Computed values

compound	case	functional	remark	result
W-doped Σ27(115)[1-10] STGB in fcc Cu	one solute per 1.00 nm² of boundary area	r2SCAN	only its sign was checked against measurements	Rice-Wang change in work of separation per solute atom, solute at its most stable site on either fracture surface (negative if embrittling) 0.19 eV; change in ideal work of separation per area, solute in its most stable free-surface site on either side 0.03 J m-2
Ir-doped Σ5 (310)[001] symmetric tilt grain boundary of bcc Mo	one solute per 0.78 nm² of boundary area	RPBE	only its sign in r2SCAN was checked against measurements	Rice-Wang change in work of separation per solute atom, solute at its most stable site on either fracture surface (negative if embrittling) -0.33 eV